crystal, functional, remark, hole barrier [eV]
Zn3Ag on amorphous HfO2, r2SCAN with HSE06 band edges, a learned potential made the glass; doubtful, 3.85